First-principles data

formula  case  functional  remark  d(S-H), q = 0 [Å]  harmonic S-H stretching-mode wavenumber (q = 0) [cm⁻¹]  S-H stretch wavenumber with anharmonic correction, charge 0 [cm⁻¹]  harmonic ν(S-D) at q = 0 [cm⁻¹]  anharmonic S-D stretch wavenumber at charge state 0 [cm⁻¹]
a Si dangling bond (backed by three Si) with added SH near the interface of nitrided SiO2 on Si(001)  1.4 Å into the Si from interface 1  r²SCAN  one site in one model; its depth differs with its charge; this method missed its lab check  1.340  2702  2607  1940  1891